Calculated properties

- monoclinic Ga2Al3O8 (20-1) [C2/m, monoclinic]: r2SCAN surface formation energy 1.1 J m-2
- rhombohedral Fe4CoGa2 (0001) [R-3m, rhombohedral]: r2SCAN surface formation energy 1.6 J m-2
- tetragonal SrCaHgSn (201) [P4/nmm, tetragonal]: r2SCAN surface formation energy 0.6 J m-2
- Heusler Ru2TaAl (100) [Fm-3m, cubic]: r2SCAN surface formation energy 3.4 J m-2
- Pb3Sb4O9 [R3c], (01-12) surface: r2SCAN (remark: may be polar) surface formation energy 0.3 J m-2
- cubic ErNbRu2 (111) [Fm-3m, cubic]: r2SCAN surface formation energy 2.4 J m-2
- beta-cristobalite-type GeO2 (101) [I-42d, tetragonal]: r2SCAN surface formation energy 0.7 J m-2
- monoclinic AgMg2InSe4 (201) [Cm, monoclinic]: r2SCAN+rVV10 surface formation energy 0.6 J m-2
- cubic CsKHfMoN4 (111) [P2_13, cubic]: r2SCAN (remark: may be polar) surface formation energy 1.1 J m-2
- monoclinic AgZn3AuO5 (20-1) [Cm, monoclinic]: r2SCAN (remark: may be polar) surface formation energy 0.9 J m-2
- cubic Ag6Ge4Si6P12S (321) [I-43m, cubic]: r2SCAN (remark: perhaps lowered by a distortion) surface formation energy 0.9 J m-2
- tetragonal Ca4Tm2Pb2CO (100) [P4/mmm, tetragonal]: r2SCAN surface formation energy 1.1 J m-2
- monoclinic Ba4PdAs2 (130) [Cc, monoclinic]: r2SCAN+rVV10 (remark: may be polar) surface formation energy 0.7 J m-2
- Na2BiSbSe4 [P21/m], (100) surface: r2SCAN (remark: perhaps lowered by a distortion) surface formation energy 0.3 J m-2
- cubic Ba2CdTaO6 (311) [Fm-3m, cubic]: r2SCAN+D3 surface formation energy 1.1 J m-2
- hexagonal SnTaS2 (0001) [P6_3/mmc, hexagonal]: PBEsol surface formation energy 0.4 J m-2
- cubic Mg6CBi2 (110) [Fm-3m, cubic]: r2SCAN surface formation energy 0.7 J m-2
- rhombohedral Ni3BeSi4 (0001) [R-3m, rhombohedral], no spin: r2SCAN surface formation energy 1.6 J m-2
- orthorhombic InGaGeAs2 (100) [Imm2, orthorhombic]: r2SCAN+rVV10 surface formation energy 0.8 J m-2
- braggite PdPt3S4 (352): r2SCAN surface formation energy 1.1 J m-2
- monoclinic TlSn2Br5 (11-1) [P2_1/c, monoclinic]: r2SCAN+rVV10 (remark: perhaps lowered by a distortion) surface formation energy 0.2 J m-2
- hexagonal TmNb3O6 (11-20) [P6_322, hexagonal]: r2SCAN surface formation energy 1.9 J m-2
- tetragonal Y4GaS3 (100) [I4/mmm, tetragonal]: r2SCAN surface formation energy 0.8 J m-2
- monoclinic Er2HfS5 (131) [C2/m, monoclinic]: r2SCAN+rVV10 surface formation energy 0.6 J m-2